{"compound": "RuTa2W2", "space_group": "I4/mmm", "system": "neutral Ru monovacancy, 25-atom cell, from the pure elements", "method": "DFT-LDA", "remark": "doubtful: it includes the strain energy of another functional's geometry", "energy of formation [eV]": 2.76}